Calculated properties

## β-Si3N4(0001) with NH2 and NH coverages of 6.0 and 6.0 nm⁻², etch step (*N)2SiF2 + HCl(g) + NH3(g) → (*N)SiClF2 + *NH + NH3(g) (HCl breaking the Si-N back bond, with NH3 as the proton's relay; once the site has reacted with 1 HF; the site also has a dative bond to *NH2), A_cell = 1.50 nm²
rev-vdW-DF2//r2SCAN+rVV10 results
remark: r2SCAN+rVV10 missed its lab check on barriers; a higher saddle may lie on the way; other bonds change too; the saddle covers only a later part of the step
E_a (from the adsorbed state): 2.79 eV
barrier height relative to the separated reactants: 1.20 eV

## iodine-passivated Si(100)-2×1 surface with one iodine atom on each dimer atom, etch step (*Si)2(*SiI)SiI + MeOH(g) → (*Si)2(*SiI)Si(OCH3) + HI(g) (MeOH replacing I), A_cell = 1.18 nm²
RPBE//r2SCAN+rVV10 results
remark: r2SCAN+rVV10 missed its lab check on barriers; includes the strain of a crowded layer
E_a (from the adsorbed state): 2.51 eV
barrier height relative to the separated reactants: 2.55 eV
max(E_later − E_earlier) over all pairs of states on the reaction pathway, desorption included: 2.55 eV

## Si0.5Ge0.5(100)-2×1 with one H saturating the dangling bond of each dimer atom, etch step (*Ge)2(*SiH)Ge• + CF4(g) → (*Ge)2(*SiH)GeF + CF3(g) (the dangling bond taking F from CF4), A_cell = 1.22 nm²
RPBE//r2SCAN+rVV10 results
remark: r2SCAN+rVV10 missed its lab check on barriers; one random arrangement of the alloy; semilocal DFT tends to lower or remove radicals' barriers
E_a (from the adsorbed state): 1.16 eV
barrier height relative to the separated reactants: 1.34 eV
E(TS) − E(adsorbed products): 0.54 eV
max(E_later − E_earlier) over all pairs of states on the reaction pathway, desorption included: 1.34 eV

## bare (111)B face of InAs reconstructed with 2×2 periodicity, reaction Al(CH3)3(g) → Al(CH3)2* + CH3* (dissociative adsorption) at two atoms of one trimer (bare As and bare As), in-plane supercell area 1.92 nm²
ωB97M-V//r2SCAN+rVV10 results
remark: r2SCAN+rVV10 missed its lab check on barriers
E_a from the adsorbed state: 1.45 eV
transition state energy with respect to the isolated reactants: 0.71 eV
overall kinetic barrier (largest cumulative energy climb between any state and a later one): 1.45 eV

## α-cristobalite SiO2(101) with a surface F concentration of 4.9 × 10¹⁴ atoms/cm², etch step (*O)3SiF + FNO(g) → (*O)2SiF2 + *ONO (FNO breaking the Si-O back bond), A_cell = 1.63 nm²
HSE06-D3(BJ)//r2SCAN+rVV10 with a CCSD(T) cluster correction results
remark: r2SCAN+rVV10 missed its lab check on barriers; a lower path may exist
E_a (from the adsorbed state): 0.74 eV
barrier height relative to the separated reactants: 0.54 eV
reverse activation energy: 0.19 eV

## clean germanium (001) surface with a 2×1 reconstruction, reaction Bi (second layer) + Ge (top layer) → Bi (top layer) + Ge (second layer) (direct exchange between the top two layers; the two bonded atoms swap places directly, with no adatom or vacancy to help), in-plane supercell area 2.56 nm²
HSE06-D3(BJ)//r2SCAN+rVV10 results
remark: not checked against measurements; its electronic state is in doubt; may be too high, as neighbouring dimers tilt alike at a saddle
ΔE‡: 0.96 eV
reverse activation energy: 1.91 eV

## otherwise clean Ge(001)-(2×1) surface, reaction Cl* + H* → HCl(g) (recombinative desorption) at facing atoms of two dimer rows (Ge-Cl and Ge-H), in-plane supercell area 2.56 nm²
RPBE//r2SCAN+rVV10 results
remark: r2SCAN+rVV10 missed its lab check on barriers
ΔE‡: 1.18 eV
reverse activation barrier measured from the adsorbed final state: 0.21 eV
max(E_j − E_i) over all states i and later states j of the reaction path, including the desorbed state: 1.18 eV

## amorphous-phase La2Hf2O7, reaction Hf-O + H2 → Hf-H + H-O of one molecule with one Hf-O bond, at one 2.15 Å bond picked for a low transition state and for a low product, with the attacked Hf bonded to 6 O, and the leaving O to 2 Hf and 2 La at angles of 90°, 123° and 126° to the bond
r2SCAN on r2SCAN+rVV10 geometries results
remark: barely checked against measurements; a learned potential made the glass; other bonds change too; probably about 0.2 eV too low, to judge by coupled cluster on molecules; the search is unsure in glasses with a metal
barrier to reaction from the molecule's energetically most favourable state beside the bond: 0.12 eV

## otherwise hydrogen-covered (11-20) face of 4H-SiC, reaction CH3Cl(g) → CH3* + Cl* (dissociative adsorption; CH3 goes to the C atom and Cl to the Si atom) at two bonded surface atoms (bare Si and bare C), A_cell = 1.07 nm²
RPBE//r2SCAN+rVV10 results
remark: r2SCAN+rVV10 missed its lab check on barriers
activation energy E_a measured from the adsorbed state: 0.73 eV
E_TS relative to the separated reactants: 0.75 eV
reverse activation energy: 3.12 eV

## clean GaAs(110), reaction PH3(g) → PH2* + H* (dissociative adsorption; PH2 goes to the Ga atom and H to the Bi atom) at two bonded surface atoms (bare Ga and bare Bi), 1.35 nm² cell
HSE06-D3(BJ)//r2SCAN+rVV10 results
remark: r2SCAN+rVV10 missed its lab check on barriers; a higher saddle may lie on the way
E_a from the adsorbed state: 1.68 eV
transition state energy with respect to the isolated reactants: 0.74 eV
reverse activation energy: 0.74 eV

## hydroxylated wurtzite ZnO(0001), with 5.6 bridging OH per nm², reaction O-Sn(NMe2)3* + H2O → O-Sn(NMe2)2(OH)* + HNMe2 (co-reactant's ligand exchange; following O-H* + Sn(NMe2)4 → O-Sn(NMe2)3* + HNMe2; the grafted Sn is bonded to one O and one OH of the surface), 1.08 nm² cell
RPBE//r2SCAN+rVV10 results
remark: r2SCAN+rVV10 missed its lab check on barriers; a higher saddle may lie on the way; the barrier may be largely the molecule's release from another site; the polar slab has an unscreened field
E_a from the adsorbed state: 1.02 eV
transition state energy with respect to the isolated reactants: 0.40 eV
reverse activation barrier measured from the adsorbed final state: 1.08 eV

## bare bixbyite In2O3(111) slab, etch step CCl4(g) → CCl3 (near the surface, with no covalent bond to it) + Cl (on 2 In), where the CCl3 is held as a cation (CCl4 breaking its C-Cl bond), A_cell = 1.78 nm²
HSE06-D3(BJ)//r2SCAN+rVV10 results
remark: not checked against measurements
E_a (from the adsorbed state): 0.88 eV
barrier height relative to the separated reactants: 0.02 eV
reverse activation energy: 0.20 eV
E_a,overall (largest value of later-state energy minus earlier-state energy): 0.88 eV

## clean InP(110), etch step *InCl + HCl(g) → *InCl-Cl + H (on 1 P), where Cl is shared with In (HCl splitting its H-Cl bond; once the site has reacted with 1 HCl), 1.47 nm² slab cell
RPBE//r2SCAN+rVV10 results
remark: not checked against measurements; a higher saddle may lie on the way; the saddle covers only a later part of the step
reaction barrier with respect to the path's starting point: 0.64 eV
TS energy relative to separated reactants: -0.33 eV

## hydroxylated monoclinic-phase HfO2 (-111), OH site density 2.3 per nm² terminal plus 2.3 per nm² bridging, reaction O-H* + Mn(iPr-amd)2 → O-Mn(iPr-amd)* + HiPr-amd (first ligand exchange; iPr-amd = N,N'-diisopropylacetamidinato), in-plane supercell area 1.31 nm²
HSE06-D3(BJ)//r2SCAN+rVV10 results
remark: r2SCAN+rVV10 missed its lab check on barriers; a barrierless path may exist; crowded by its periodic images
E_a from the adsorbed state: 0.40 eV
transition state energy with respect to the isolated reactants: -1.92 eV
reverse activation barrier measured from the adsorbed final state: 0.32 eV

## diamond(100)-(2×1) with F on both atoms of every dimer, one each, etch step F(g) → F (on the site's own C), with the surface's C-C parted (the first reaction of F• near the C-C back bond of (*C)2(*CF)CF), 1.01 nm² slab cell
HSE06-D3(BJ)//r2SCAN+rVV10 with a ωB97M-V cluster correction results
remark: r2SCAN+rVV10 missed its lab check on barriers; another bond may react more easily; semilocal DFT tends to lower or remove radicals' barriers
E_a from the adsorbed state: 2.87 eV
TS energy relative to separated reactants: 2.86 eV
reverse activation energy: 1.31 eV

## SiO2 (amorphous, Si:OH = 6:1, model formula Si36O75H6), reaction Si-OH + HBr → Si-Br + H2O of one molecule with one Si-OH bond, single typical site, bond length 1.61 Å, target Si coordination: 4 O, leaving O coordination: 1 H and 1 Si, angle to the bond at O: 121°
PBE0-D3(BJ) on r2SCAN+rVV10 geometries results
remark: barely checked against measurements; the glass is a bond-switching model; probably about 0.2 eV too low, to judge by coupled cluster on molecules; the highest of 2 saddles; a higher saddle may lie on the way
barrier to reaction from the molecule's energetically most favourable state beside the bond: 1.39 eV

## otherwise clean AlSb(110), reaction PH3(g) + CH3* → PH2* + CH4(g) (exchange with a surface group; the molecule's H atom bonds to the surface group's C atom, and the rest of the molecule stays on the surface) at a surface Al atom, a neighbouring Sb bears H, 1.61 nm² cell
HSE06-D3(BJ)//r2SCAN+rVV10 results
remark: not checked against measurements; the barrier may be largely the molecule's release from another site
E_a from the adsorbed state: 1.31 eV
transition state energy with respect to the isolated reactants: 0.06 eV
reverse activation barrier measured from the adsorbed final state: 0.81 eV

## hydroxylated α-Al2O3(0001), with 15.3 bridging OH per nm², reaction O-H* + O-Mg(OH)* → (O)2Mg* + H2O (condensation; following O-H* + MgCp2 → O-Mg(C5H5)* + CpH and then O-Mg(C5H5)* + H2O → O-Mg(OH)* + CpH; the grafted Mg is bonded to one O and two OH of the surface), 1.37 nm² cell
RPBE//r2SCAN+rVV10 results
remark: not checked against measurements
reaction barrier: 0.37 eV
E(TS) − E(adsorbed products): 0.03 eV
overall barrier E_b (biggest climb from any state to a downstream state, up to and including desorption): 1.06 eV

## HfF4(100), ligand transfer F* + AlCl(CH3)2 → CH3* + AlFCl(CH3), which hands CH3 to a top Hf atom (originally bonded to 6 F; already with 2 CH3 in place of as many F), 1.52 nm² cell
r2SCAN+rVV10 results
remark: this method missed its lab check on barriers; a lower path may exist; the barrier may be largely the molecule's release from another site
E_a from the adsorbed state: 2.08 eV
TS energy relative to separated reactants: 0.48 eV

## GaF3(01-12) with one added GaF3 unit, ligand transfer F* + Si(CH3)4 → CH3* + SiF(CH3)3, which hands CH3 to the added Ga atom (originally bonded to 6 F), 2.01 nm² slab cell
RPBE//r2SCAN+rVV10 results
remark: r2SCAN+rVV10 missed its lab check on barriers; a higher saddle may lie on the way; a surface atom is also pulled from its site; the barrier may be largely the molecule's release from another site; the saddle covers only part of the step; the saddle may be that of another motion
E_a from the adsorbed state: 0.92 eV
TS energy relative to separated reactants: 1.07 eV
reverse reaction barrier with the products still adsorbed: 2.46 eV